Computed values

O monovacancy close to the am-Al$_{2}$O$_{3}$/beta-Ga$_{2}$O$_{3}$(-201) heterointerface, at a depth of 3.3 Å inside the β-Ga$_{2}$O$_{3}$, measured from interface 1 / TASK (remark: one site in one model; shallow levels aren't counted) / thermodynamically stable charge state with Fermi level at the valence band edge of β-Ga$_{2}$O$_{3}$: 2 e / stable defect charge with Fermi energy at the conduction band bottom of β-Ga$_{2}$O$_{3}$: 0.00 e